Relaxed structures from a DFT study of these cases:
- interstitial Ar in TiSi2 (Fddd); Ar takes a site of Si and pushes that atom out
- a neutral Si vacancy in TiSi2 (Fddd)
- Ar trapped at a vacancy of Si in TiSi2 (Fddd)
- a neutral Ti vacancy in TiSi2 (Fddd)
- Ar trapped at a vacancy of Ti in TiSi2 (Fddd)
- Ar migration by the interstitial mechanism in TiSi2 (Fddd); at rest Ar takes a site of Si and pushes that atom out, with a the shortest axis and c the longest

They can include metastable forms, forms that only their symmetry keeps from distorting, and reference structures, such as a clean host or a free molecule. Many lattices were held, and may come from another functional. Learned potentials proposed many of the starting structures, and made any amorphous part.

A supercell (1 Ar, 64 Si and 32 Ti atoms), relaxed in r2SCAN:
97
Lattice="0 8.2339 8.5237 0 -8.2339 8.5237 9.5627 -8.2339 0" pbc="T T T"
Si 0.913 0.598 1.878
Si 3.518 -3.559 2.012
Si 8.295 -9.004 2.148
Ti 8.358 -6.17 2.13
Si 5.985 -4.851 2.127
Ti 1.187 -2.053 2.201
Si 3.338 -1.817 3.628
Si 9.299 -11.264 4.127
Si 7.121 -9.585 4.27
Ti 9.485 -8.197 4.26
Si 7.151 -6.905 4.254
Si 4.791 -5.516 4.252
Si 9.535 -5.372 4.276
Ti 2.391 -4.173 4.262
Ti 7.219 -4.154 4.264
Ar 2.399 1.081 4.261
Si 5.046 -3.03 4.397
Si 1.444 -1.816 4.894
Ti 3.595 -2.055 6.322
Si 8.359 -13.086 6.396
Ti 8.384 -10.289 6.377
Si 5.984 -8.938 6.383
Si 3.597 -7.516 6.382
Si 8.302 -7.456 6.392
Ti 1.209 -6.182 6.376
Ti 5.981 -6.179 6.397
Si 3.622 -4.867 6.399
Si 8.376 -4.834 6.414
Ti 8.384 -2.046 6.408
Si 6.05 -0.773 6.374
Ti 1.177 2.107 6.405
Si 1.198 4.873 6.401
Si 1.262 -3.558 6.51
Si 6.069 -3.434 6.474
Si 0.965 -0.455 6.643
Si 3.873 0.593 6.648
Si 9.485 -15.046 8.431
Si 7.172 -13.664 8.523
Ti 9.551 -12.346 8.544
Si 7.172 -11.012 8.523
Si 4.832 -9.638 8.461
Ti 2.375 -8.207 8.475
Ti 7.171 -8.219 8.523
Si 4.784 -6.862 8.515
Si 9.559 -6.862 8.532
Si 2.382 -5.442 8.52
Si 7.172 -5.437 8.523
Ti 4.774 -4.107 8.529
Si 2.406 -2.73 8.525
Si 7.172 -2.735 8.524
Si 4.773 -1.333 8.499
Ti 7.172 -0.004 8.523
Si 2.399 2.792 8.527
Ti 0.006 4.126 8.517
Si 2.374 5.504 8.522
Si 0.007 6.901 8.548
Si 9.512 -9.637 8.585
Ti 2.406 0.028 8.572
Si 4.859 1.424 8.617
Si 3.818 -8.691 10.402
Ti 3.604 -6.126 10.643
Si 5.968 -4.833 10.632
Si 3.582 -3.36 10.645
Si 8.275 -3.432 10.573
Ti 5.959 -2.045 10.639
Si 1.159 3.368 10.648
Si 8.373 -11.602 10.664
Ti 5.96 -10.288 10.67
Si 8.361 -8.938 10.663
Si 6.042 -7.456 10.655
Ti 8.363 -6.179 10.65
Si 1.219 -4.838 10.655
Ti 1.2 -2.051 10.666
Si 3.589 -0.717 10.663
Si 1.184 0.719 10.665
Si 5.981 0.7 10.669
Ti 3.572 2.052 10.672
Si 7.224 -9.586 12.776
Ti 4.859 -8.198 12.786
Si 7.194 -6.905 12.793
Si 9.553 -5.516 12.796
Si 4.813 -5.368 12.771
Ti 7.126 -4.154 12.782
Ti 2.391 -4.042 12.786
Si 0.011 -2.769 12.79
Si 4.77 -2.768 12.781
Si 2.39 -1.304 12.785
Ti 0.003 -0.005 12.787
Ti 4.778 -0.005 12.784
Si 2.391 1.307 12.786
Si 8.363 -7.534 14.902
Ti 5.985 -6.17 14.918
Si 3.562 -4.837 14.916
Si 5.972 -3.369 14.907
Ti 3.581 -2.051 14.904
Si 1.192 -0.718 14.908
Ti 4.793 -4.112 17.027

A supercell (1 Ar, 64 Si and 32 Ti atoms), relaxed in r2SCAN:
97
Lattice="0 8.2339 8.5237 0 -8.2339 8.5237 9.5627 -8.2339 0" pbc="T T T"
Si 8.404 -8.954 2.13
Ti 8.403 -6.136 2.126
Si 5.983 -4.78 2.116
Si 3.593 -3.368 2.133
Ti 1.205 -2.047 2.126
Si 1.2 0.733 2.134
Si 6.218 -7.259 2.27
Si 9.548 -10.971 4.231
Ti 2.411 -4.106 4.247
Si 2.393 -1.331 4.249
Si 7.209 -9.555 4.26
Si 7.266 -6.871 4.344
Si 4.814 -5.428 4.276
Ti 7.174 -4.118 4.267
Si 4.792 -2.769 4.268
Ti 0.024 -0.012 4.278
Ti 4.774 0 4.255
Si 2.392 1.322 4.264
Si 0.015 2.769 4.264
Si 1.062 -3.451 6.237
Si 6.056 -0.597 6.297
Si 8.351 -13.088 6.391
Ti 8.368 -10.301 6.397
Si 5.972 -8.953 6.382
Si 8.382 -7.557 6.4
Si 3.606 -7.545 6.393
Ti 1.182 -6.167 6.41
Ti 5.981 -6.176 6.403
Si 3.573 -4.854 6.411
Si 8.388 -4.853 6.384
Si 5.994 -3.456 6.376
Ti 3.574 -2.078 6.357
Ti 8.369 -2.066 6.4
Si 1.21 -0.748 6.416
Si 3.563 0.685 6.389
Ti 1.205 2.067 6.393
Si 1.193 4.83 6.409
Si 5.231 -1.665 8.209
Si 4.709 1.518 8.398
Si 9.556 -15.159 8.53
Si 7.169 -13.667 8.514
Ti 9.528 -12.369 8.518
Ti 4.774 -12.33 8.527
Si 7.161 -11.005 8.53
Si 4.787 -9.565 8.54
Ti 2.397 -8.243 8.53
Ti 7.164 -8.243 8.519
Si 4.796 -6.931 8.519
Si 9.504 -6.878 8.458
Si 2.388 -5.59 8.528
Si 7.205 -5.479 8.497
Ti 4.829 -4.194 8.542
Si 7.302 -2.889 8.542
Ti 7.173 0.01 8.532
Si 2.369 2.844 8.52
Ti 0.012 4.109 8.524
Si 2.389 5.463 8.538
Si 0.007 6.895 8.527
Si 9.466 -9.506 8.562
Ti 2.362 0.056 8.591
Ar 2.526 -2.663 8.707
Si 4.558 -0.285 9.93
Si 8.339 -11.619 10.65
Ti 3.599 -6.198 10.646
Si 6.067 -4.953 10.64
Si 1.203 -4.855 10.65
Si 0.963 0.961 10.558
Ti 5.968 -10.291 10.661
Si 3.587 -8.954 10.653
Si 8.315 -8.947 10.675
Si 5.975 -7.531 10.656
Ti 8.345 -6.149 10.66
Si 8.407 -3.399 10.673
Ti 1.068 -2.078 10.716
Ti 6.052 -2.13 10.651
Ti 3.591 2.105 10.652
Si 1.194 3.455 10.672
Si 3.971 -3.661 10.972
Si 2.711 -0.293 11.239
Ti 4.79 0.019 12.728
Si 9.499 -11.069 12.814
Si 7.18 -9.599 12.779
Si 7.187 -6.924 12.781
Si 4.779 -5.479 12.79
Si 9.552 -5.432 12.797
Ti 2.379 -4.171 12.804
Ti 7.181 -4.124 12.787
Ti 0.018 -0.011 12.774
Si 4.866 -2.652 12.893
Si 2.442 1.483 12.882
Si 2.232 -1.636 12.987
Si 8.384 -7.509 14.912
Ti 5.994 -6.162 14.894
Si 3.593 -4.835 14.917
Si 5.992 -3.411 14.935
Ti 3.602 -2.07 14.97
Si 1.178 -0.676 14.954

A supercell (1 Ar, 64 Si and 32 Ti atoms), relaxed in r2SCAN:
97
Lattice="0 8.2339 8.5237 0 -8.2339 8.5237 9.5627 -8.2339 0" pbc="T T T"
Ti 4.803 -4.139 0.055
Si 2.753 -3.801 1.573
Si 6.126 -5.398 1.991
Si 8.355 -9.015 2.142
Ti 8.399 -6.313 2.141
Ti 1.14 -2.021 2.115
Si 1.199 0.723 2.148
Si 4.68 -3.878 2.754
Ti 2.419 -4.11 4.197
Si 2.396 -1.35 4.246
Si 9.557 -11.018 4.252
Si 7.159 -9.611 4.265
Ti 9.555 -8.251 4.262
Si 7.177 -6.966 4.292
Si 9.538 -5.45 4.26
Ti 7.126 -4.156 4.256
Si 2.379 1.321 4.265
Si 4.699 -5.627 4.395
Si 4.952 -2.464 4.471
Si 8.372 -13.02 6.38
Ti 8.376 -10.292 6.373
Si 5.977 -8.957 6.399
Si 3.585 -7.487 6.398
Si 8.37 -7.519 6.401
Ti 1.191 -6.174 6.405
Ti 5.989 -6.181 6.404
Si 3.563 -4.793 6.4
Si 8.367 -4.837 6.395
Si 1.209 -3.394 6.37
Si 5.999 -3.443 6.422
Ti 3.563 -2.05 6.426
Ti 8.359 -2.05 6.413
Si 1.201 -0.72 6.388
Si 5.964 -0.698 6.405
Si 3.576 0.727 6.385
Ti 1.18 2.054 6.385
Si 1.234 4.718 6.436
Si 6.913 -10.875 8.275
Si 2.227 5.751 8.338
Si 7.277 -13.685 8.446
Si 4.709 -9.517 8.547
Ti 2.384 -8.181 8.525
Ti 7.159 -8.234 8.532
Si 0.009 -6.92 8.511
Si 4.772 -6.876 8.519
Si 9.545 -6.922 8.522
Si 2.399 -5.444 8.509
Si 7.165 -5.445 8.527
Ti 0.016 -4.097 8.508
Ti 4.776 -4.108 8.524
Si 2.385 -2.779 8.537
Si 7.173 -2.784 8.53
Si 4.785 -1.361 8.531
Si 0.006 -1.314 8.514
Si 9.511 -1.3 8.519
Ti 2.396 -0.016 8.529
Ti 7.179 -0.013 8.521
Si 4.803 1.276 8.502
Si 2.428 2.644 8.456
Ti 0.003 4.111 8.544
Si 8.387 -8.742 10.643
Si 5.957 -7.438 10.643
Si 1.237 -4.91 10.627
Si 3.576 -3.409 10.649
Si 3.594 -0.752 10.649
Si 1.206 0.704 10.644
Ar 8.261 -11.53 10.669
Ti 6.026 -10.132 10.651
Si 3.556 -8.914 10.667
Ti 3.569 -6.167 10.653
Ti 8.34 -6.154 10.655
Si 5.958 -4.837 10.652
Si 8.343 -3.395 10.655
Ti 5.969 -2.097 10.655
Ti 1.208 -2.044 10.666
Si 5.985 0.515 10.686
Ti 3.601 2.011 10.66
Si 0.967 3.222 10.777
Si 7.22 -9.472 12.815
Ti 4.79 -8.18 12.772
Si 7.162 -6.886 12.781
Si 4.776 -5.451 12.779
Ti 2.387 -4.119 12.783
Ti 7.166 -4.123 12.773
Si 4.763 -2.786 12.759
Si 2.423 -1.308 12.776
Ti 0.009 -0.01 12.785
Ti 4.764 -0.036 12.804
Si 2.358 1.316 12.798
Si 9.5 -5.486 12.857
Si 0.222 -2.67 13.011
Si 5.9 -3.466 14.836
Si 8.367 -7.492 14.914
Ti 5.982 -6.176 14.914
Si 3.597 -4.828 14.925
Ti 3.604 -2.03 14.886
Si 1.195 -0.697 14.915

A supercell (1 Ar, 64 Si and 32 Ti atoms), relaxed in r2SCAN:
97
Lattice="0 8.2339 8.5237 0 -8.2339 8.5237 9.5627 -8.2339 0" pbc="T T T"
Ti 4.777 -4.12 0.008
Si 8.372 -8.941 2.122
Ti 8.363 -6.175 2.124
Si 5.989 -4.828 2.112
Si 3.599 -3.357 2.124
Ti 1.204 -2.03 2.117
Si 1.199 0.733 2.135
Si 9.476 -10.905 4.161
Si 7.15 -6.887 4.239
Si 4.855 -5.403 4.244
Si 7.163 -9.554 4.264
Si 9.544 -5.481 4.255
Ti 2.406 -4.051 4.253
Ti 7.173 -4.111 4.252
Si 4.8 -2.756 4.252
Si 2.381 -1.32 4.266
Ti 0 0.005 4.259
Ti 4.782 0.007 4.27
Si 2.394 1.315 4.267
Si 2.601 -6.557 4.539
Si 0.887 -3.527 6.123
Si 8.309 -7.537 6.328
Si 6.05 -0.684 6.317
Si 8.296 -13.12 6.413
Ti 8.363 -10.284 6.396
Si 5.962 -8.968 6.388
Ti 5.969 -6.173 6.393
Ti 1.159 -6.148 6.446
Si 3.62 -4.877 6.379
Si 8.356 -4.845 6.383
Si 5.991 -3.394 6.39
Ti 3.604 -2.069 6.354
Ti 8.372 -2.071 6.381
Si 1.206 -0.683 6.401
Si 3.588 0.726 6.408
Ti 1.198 2.079 6.379
Si 1.185 4.817 6.412
Si 3.631 -7.582 6.464
Si 9.41 -6.845 8.371
Ar 2.403 -2.928 8.394
Si 4.97 -1.297 8.371
Si 9.546 -15.17 8.541
Si 7.152 -13.706 8.534
Ti 9.552 -12.373 8.514
Si 7.167 -11.011 8.522
Ti 7.164 -8.242 8.511
Si 4.807 -6.911 8.543
Si 2.395 -5.69 8.54
Si 7.157 -5.438 8.503
Ti 4.789 -4.138 8.526
Ti 9.552 -4.111 8.518
Si 7.194 -2.8 8.502
Si 9.547 -1.356 8.526
Ti 7.185 0.007 8.504
Si 4.779 1.345 8.542
Si 2.381 2.829 8.511
Si 2.381 5.451 8.535
Si 4.79 -9.568 8.554
Si 9.51 -9.484 8.563
Ti 2.392 -8.286 8.552
Ti 2.382 0.084 8.572
Si 3.832 -1.176 10.374
Si 0.886 1.059 10.403
Si 8.354 -11.653 10.628
Si 8.364 -3.392 10.634
Si 5.982 0.723 10.643
Ti 5.99 -10.298 10.655
Si 3.597 -8.95 10.675
Si 8.337 -8.938 10.662
Si 5.976 -7.529 10.661
Ti 3.595 -6.177 10.661
Ti 8.311 -6.116 10.654
Si 1.193 -4.881 10.657
Si 5.992 -4.88 10.653
Ti 1.206 -2.091 10.681
Ti 6.037 -2.106 10.655
Ti 3.568 2.107 10.656
Si 1.196 3.5 10.676
Si 3.762 -3.538 10.9
Si 2.417 0.012 11.557
Ti 0.041 0.011 12.749
Ti 4.739 -0.024 12.747
Si 9.506 -11.074 12.764
Si 7.195 -9.579 12.766
Si 7.172 -6.907 12.783
Si 4.795 -5.478 12.797
Si 9.556 -5.43 12.802
Ti 2.373 -4.192 12.829
Ti 7.169 -4.126 12.786
Si 4.835 -2.763 12.877
Si 2.192 -1.673 13.062
Si 8.379 -7.511 14.896
Ti 5.982 -6.184 14.923
Si 3.61 -4.848 14.928
Si 5.996 -3.42 14.946
Ti 3.61 -2.072 14.984
Si 1.149 -0.656 14.977

A supercell (1 Ar, 64 Si and 32 Ti atoms), relaxed in r2SCAN:
97
Lattice="0 8.2339 8.5237 0 -8.2339 8.5237 9.5627 -8.2339 0" pbc="T T T"
Si 3.54 -3.537 2.03
Si 8.357 -8.926 2.117
Ti 8.368 -6.177 2.132
Si 5.972 -4.843 2.139
Ti 1.21 -2.047 2.185
Si 1.214 0.718 2.152
Si 3.31 -1.774 3.67
Si 9.041 -10.784 3.946
Si 0.007 2.8 4.243
Si 7.04 -9.459 4.289
Ti 9.504 -8.189 4.275
Si 7.15 -6.886 4.251
Si 4.796 -5.521 4.253
Ti 2.437 -4.174 4.25
Ti 7.222 -4.145 4.255
Si 2.397 1.356 4.261
Si 5.045 -3.027 4.373
Si 1.441 -1.889 4.944
Si 0.561 -3.829 5.958
Ti 3.68 -2.032 6.287
Ti 8.343 -10.262 6.381
Si 5.937 -8.937 6.421
Si 3.593 -7.507 6.398
Si 8.305 -7.439 6.399
Ti 1.191 -6.216 6.394
Ti 5.974 -6.17 6.405
Si 3.612 -4.882 6.391
Si 8.382 -4.834 6.394
Ti 8.392 -2.062 6.398
Si 6.022 -0.721 6.37
Si 3.579 0.738 6.369
Ti 1.193 2.131 6.388
Si 1.196 4.855 6.387
Si 8.178 -13.253 6.48
Si 6.07 -3.421 6.467
Si 1.02 -0.377 6.581
Ar 2.274 -2.803 8.259
Si 9.551 -15.163 8.537
Ti 9.531 -12.364 8.485
Si 7.15 -11.021 8.524
Si 4.787 -9.624 8.506
Ti 2.368 -8.247 8.495
Ti 7.164 -8.219 8.532
Si 4.793 -6.896 8.523
Si 2.381 -5.626 8.519
Si 7.186 -5.447 8.52
Ti 4.803 -4.133 8.536
Si 7.187 -2.729 8.521
Si 4.848 -1.269 8.481
Ti 7.166 -0.008 8.526
Ti 2.413 0.059 8.547
Si 4.772 1.342 8.528
Si 0 1.376 8.527
Si 2.395 2.819 8.523
Ti 0.011 4.116 8.507
Si 2.369 5.482 8.523
Si 0.013 6.893 8.54
Si 7.108 -13.717 8.58
Si 9.428 -9.509 8.584
Si 3.759 -8.65 10.457
Si 8.27 -3.538 10.531
Si 8.368 -11.635 10.635
Si 1.197 -4.848 10.633
Ti 1.199 -2.06 10.646
Si 3.569 -0.771 10.644
Si 5.956 0.726 10.647
Ti 5.965 -10.293 10.666
Si 8.334 -8.937 10.69
Si 6.03 -7.463 10.657
Ti 8.362 -6.179 10.658
Ti 3.595 -6.106 10.653
Si 5.976 -4.863 10.66
Ti 5.974 -2.058 10.652
Si 1.197 0.739 10.658
Ti 3.576 2.05 10.652
Si 1.173 3.41 10.655
Si 3.707 -3.416 10.815
Si 0.02 2.708 12.739
Si 7.204 -9.583 12.791
Ti 4.849 -8.181 12.784
Si 7.188 -6.919 12.8
Si 4.778 -5.426 12.803
Ti 2.386 -4.128 12.805
Ti 7.153 -4.147 12.798
Si 0.015 -2.78 12.771
Si 4.797 -2.764 12.83
Si 2.387 -1.35 12.789
Ti 0.01 0.002 12.78
Ti 4.756 -0.009 12.776
Si 2.4 1.294 12.782
Si 8.375 -7.557 14.918
Ti 5.959 -6.191 14.92
Si 3.587 -4.832 14.925
Si 5.966 -3.386 14.928
Ti 3.576 -2.051 14.926
Si 1.193 -0.739 14.905
Ti 4.787 -4.117 17.039

A supercell (1 Ar, 64 Si and 32 Ti atoms), relaxed in r2SCAN:
97
Lattice="0 8.2339 8.5237 0 -8.2339 8.5237 9.5627 -8.2339 0" pbc="T T T"
Si 8.358 -8.938 2.124
Ti 8.354 -6.174 2.118
Si 5.985 -4.794 2.12
Si 3.554 -3.438 2.083
Ti 1.188 -2.045 2.107
Si 1.181 0.736 2.12
Si 4.585 -2.461 4.042
Si 4.859 -5.643 4.125
Si 9.491 -10.937 4.174
Si 2.311 -1.278 4.237
Si 2.387 1.339 4.249
Si 0.045 2.748 4.191
Si 7.167 -9.567 4.264
Ti 9.551 -8.232 4.253
Si 7.196 -6.931 4.255
Ti 2.419 -4.13 4.263
Ti 7.148 -4.117 4.322
Si 4.929 -3.887 5.739
Si 0.929 -3.521 6.14
Si 8.594 -5.031 6.281
Si 8.3 -13.126 6.403
Ti 8.352 -10.306 6.387
Si 5.965 -8.988 6.397
Si 3.568 -7.622 6.375
Si 8.371 -7.557 6.404
Ti 1.13 -6.213 6.393
Ti 5.952 -6.225 6.393
Ti 3.516 -1.953 6.357
Ti 8.412 -2.024 6.396
Si 1.167 -0.721 6.396
Si 5.99 -0.682 6.359
Si 3.579 0.779 6.391
Ti 1.214 2.039 6.387
Si 1.203 4.84 6.391
Si 3.334 -5.198 6.561
Si 6.819 -3.81 6.957
Si 9.505 -15.173 8.521
Si 7.135 -13.695 8.529
Ti 9.52 -12.367 8.518
Si 7.159 -11.03 8.518
Si 4.767 -9.596 8.521
Ti 2.372 -8.285 8.522
Ti 7.158 -8.253 8.523
Si 4.75 -6.957 8.532
Ti 4.788 -4.152 8.477
Ti 9.544 -4.119 8.517
Ar 2.4 -2.874 8.492
Si 4.863 -1.26 8.474
Ti 2.379 0.049 8.515
Ti 7.156 0.04 8.512
Si 0.008 1.328 8.527
Si 4.768 1.352 8.524
Si 2.378 2.819 8.511
Ti 4.77 4.116 8.513
Si 2.373 5.445 8.515
Si 0.039 6.935 8.515
Si 9.474 -9.507 8.552
Si 2.238 -5.692 8.624
Si 7.158 -5.604 8.575
Si 7.336 -2.502 8.719
Ti 5.989 -10.282 10.622
Si 3.58 -8.928 10.642
Si 6.009 -4.864 10.636
Si 5.958 0.741 10.647
Ti 3.559 2.063 10.632
Si 8.34 -11.632 10.667
Si 8.341 -8.95 10.675
Si 5.974 -7.512 10.657
Ti 3.585 -6.167 10.65
Ti 8.366 -6.172 10.66
Si 1.169 -4.822 10.665
Si 8.37 -3.459 10.672
Ti 1.173 -2.062 10.656
Ti 5.947 -2.044 10.684
Si 3.556 -0.723 10.65
Si 1.184 0.738 10.653
Si 1.188 3.405 10.656
Si 3.823 -3.513 10.882
Si 7.154 -9.585 12.796
Ti 4.761 -8.177 12.791
Ti 9.556 -8.235 12.773
Si 7.162 -6.909 12.777
Si 4.776 -5.441 12.78
Si 9.549 -5.447 12.784
Ti 2.381 -4.113 12.793
Ti 7.161 -4.129 12.786
Si -0.001 -2.777 12.78
Si 2.386 -1.355 12.78
Ti 4.776 -0.027 12.775
Si 2.37 1.305 12.769
Si 4.833 -2.729 12.875
Si 8.341 -7.51 14.892
Ti 5.965 -6.171 14.907
Si 3.584 -4.834 14.907
Si 5.978 -3.421 14.932
Ti 3.571 -2.072 14.929
Si 1.191 -0.736 14.895

A supercell (1 Ar, 64 Si and 32 Ti atoms), relaxed in r2SCAN:
97
Lattice="0 8.2339 8.5237 0 -8.2339 8.5237 9.5627 -8.2339 0" pbc="T T T"
Si 6.726 -4.443 1.604
Si 2.925 -3.64 1.729
Ti 8.409 -6.283 2.126
Ti 1.131 -2.023 2.126
Si 1.212 0.694 2.147
Si 8.34 -8.977 2.15
Si 4.833 -4.136 2.788
Si 7.163 -6.913 4.25
Ti 2.398 -4.105 4.23
Ti 7.123 -4.129 4.216
Si 2.39 -1.347 4.25
Si 9.552 -11.008 4.269
Si 7.168 -9.573 4.272
Ti 9.561 -8.238 4.266
Si 9.56 -5.494 4.273
Si 2.395 1.317 4.263
Si 4.695 -5.71 4.41
Si 4.87 -2.521 4.414
Si 8.367 -13.013 6.389
Ti 8.363 -10.298 6.397
Si 5.964 -8.973 6.389
Si 3.6 -7.509 6.392
Si 8.352 -7.515 6.39
Ti 1.19 -6.183 6.403
Ti 5.996 -6.183 6.411
Si 3.586 -4.794 6.391
Si 8.362 -4.82 6.362
Si 1.199 -3.401 6.402
Si 5.99 -3.434 6.398
Ti 3.56 -2.059 6.421
Ti 8.363 -2.06 6.399
Si 1.198 -0.73 6.388
Si 5.974 -0.709 6.384
Si 3.588 0.713 6.392
Ti 1.185 2.025 6.388
Si 1.269 4.624 6.495
Si 7.314 -13.936 8.359
Si 7.042 -10.928 8.431
Si 2.241 5.688 8.373
Si 4.729 -9.583 8.519
Ti 7.158 -8.252 8.532
Ti 2.385 -8.203 8.509
Si 0.032 -6.946 8.513
Si 4.777 -6.899 8.512
Si 9.527 -6.904 8.522
Si 2.431 -5.453 8.493
Si 7.164 -5.447 8.522
Ti 0.003 -4.106 8.546
Ti 4.777 -4.112 8.52
Ti 9.527 -4.122 8.539
Si 2.395 -2.78 8.547
Si 7.163 -2.79 8.528
Si 0.012 -1.267 8.511
Si 4.803 -1.34 8.502
Si 9.508 -1.323 8.523
Ti 2.391 0.002 8.523
Ti 7.175 -0.038 8.524
Si 4.797 1.342 8.536
Si 2.371 2.718 8.499
Ti 4.734 4.097 8.549
Ti 5.963 -10.168 10.647
Si 5.961 -7.437 10.639
Ti 3.599 -6.188 10.645
Si 1.321 -5.013 10.642
Si 5.975 -4.818 10.649
Si 3.655 -0.709 10.605
Si 1.194 0.747 10.642
Si 5.982 0.721 10.647
Si 3.559 -8.928 10.651
Si 8.347 -8.691 10.667
Ti 8.342 -6.12 10.66
Si 3.615 -3.392 10.661
Si 8.339 -3.376 10.665
Ti 1.287 -1.974 10.673
Ti 5.978 -2.042 10.652
Ti 3.527 2.015 10.662
Si 1.034 3.284 10.711
Ar 8.851 -11.359 10.841
Si 2.53 -1.211 12.736
Si 7.218 -9.55 12.785
Ti 4.786 -8.201 12.764
Si 7.169 -6.889 12.774
Si 4.784 -5.444 12.764
Si 9.528 -5.442 12.834
Ti 2.41 -4.122 12.791
Ti 7.164 -4.114 12.793
Si 4.794 -2.782 12.769
Ti 0.014 0.043 12.787
Ti 4.794 -0.022 12.774
Si 2.353 1.345 12.801
Si 0.498 -2.462 13.156
Si 8.351 -7.511 14.91
Ti 5.96 -6.187 14.884
Si 3.604 -4.865 14.914
Si 5.939 -3.427 14.914
Ti 3.587 -2.051 14.882
Si 1.18 -0.675 14.932

A supercell (1 Ar, 63 Si and 32 Ti atoms), relaxed in r2SCAN:
96
Lattice="0 8.2339 8.5237 0 -8.2339 8.5237 9.5627 -8.2339 0" pbc="T T T"
Si 8.37 -8.986 2.126
Ti 8.356 -6.182 2.12
Si 5.974 -4.828 2.138
Si 3.583 -3.407 2.126
Ti 1.194 -2.072 2.129
Si 1.19 0.701 2.118
Si 7.088 -6.988 4.235
Si 4.757 -2.764 4.248
Si 7.176 -9.589 4.269
Si 4.777 -5.458 4.256
Ar 9.556 -5.386 4.259
Ti 2.391 -4.118 4.26
Ti 7.163 -4.104 4.274
Si 0.001 -2.806 4.262
Si 2.388 -1.354 4.255
Ti 0 -0.034 4.261
Ti 4.777 -0.002 4.266
Si 2.473 1.249 4.288
Si 8.363 -13.075 6.389
Ti 8.37 -10.306 6.394
Si 5.979 -8.967 6.394
Si 3.586 -7.519 6.382
Si 8.374 -7.532 6.406
Ti 1.19 -6.188 6.373
Ti 5.975 -6.175 6.395
Si 3.6 -4.825 6.372
Si 1.198 -3.411 6.392
Si 5.924 -3.347 6.38
Ti 3.586 -2.064 6.394
Ti 8.359 -2.066 6.389
Si 1.194 -0.752 6.397
Si 5.975 -0.709 6.401
Si 3.607 0.706 6.415
Ti 1.207 2.053 6.403
Si 1.206 4.873 6.402
Si 8.11 -4.711 6.645
Si 2.461 -5.534 8.431
Si 7.173 -13.699 8.526
Ti 9.554 -12.354 8.506
Si 7.162 -11.012 8.524
Si 4.782 -9.583 8.524
Si 9.561 -9.574 8.527
Ti 2.391 -8.241 8.521
Ti 7.173 -8.241 8.525
Si 0.006 -6.895 8.518
Si 4.782 -6.92 8.524
Si 9.557 -6.895 8.529
Ti 4.782 -4.112 8.523
Si 2.396 -2.776 8.524
Si 7.168 -2.777 8.524
Si 4.782 -1.333 8.524
Ti 2.386 -0.003 8.516
Ti 7.178 -0.004 8.531
Si 4.781 1.343 8.523
Si 2.391 2.769 8.521
Ti 0.01 4.114 8.541
Ti 4.782 4.107 8.523
Si 2.402 5.456 8.524
Si 0.003 6.894 8.521
Si 7.103 -5.534 8.616
Si 1.454 -4.712 10.403
Si 8.358 -11.594 10.644
Si 3.588 -0.709 10.646
Si 1.201 0.71 10.649
Si 5.956 0.706 10.631
Ti 3.589 2.062 10.649
Ti 5.979 -10.297 10.66
Si 3.584 -8.966 10.653
Si 8.368 -8.96 10.663
Si 5.978 -7.519 10.665
Ti 3.588 -6.175 10.652
Ti 8.373 -6.188 10.674
Si 5.963 -4.825 10.676
Si 8.366 -3.411 10.655
Si 3.639 -3.347 10.668
Ti 1.205 -2.067 10.659
Ti 5.978 -2.064 10.653
Si 1.201 3.393 10.658
Si 7.155 -9.547 12.791
Si 7.17 -6.892 12.796
Si 4.786 -5.458 12.791
Ti 2.401 -4.103 12.773
Ti 7.173 -4.118 12.786
Si 4.807 -2.765 12.799
Si 0.001 -2.572 12.786
Si 2.408 -1.314 12.781
Ti 0 0.042 12.786
Ti 4.786 -0.003 12.781
Si 2.394 1.341 12.775
Si 0.001 2.783 12.786
Si 8.362 -7.524 14.921
Ti 5.974 -6.172 14.922
Si 3.589 -4.828 14.909
Si 5.981 -3.408 14.921
Ti 3.585 -2.063 14.912
Si 1.196 -0.726 14.908
